Computed values

At the r²SCAN level, Au2(O2)F6 (P-1, triclinic) shows a formation energy from the elements of -0.93 eV atom⁻¹.
At the r²SCAN+rVV10 level, Mg5CrAs4 (P-3m1) shows a formation energy from the elements of -0.64 eV atom⁻¹.
According to r²SCAN, YPdRuO5 (C2/c, monoclinic) has a formation energy from the elements of -1.62 eV atom⁻¹.
According to r²SCAN, Mn2Co2C (P4/mmm, tetragonal) has a formation energy from the elements of 0.06 eV atom⁻¹.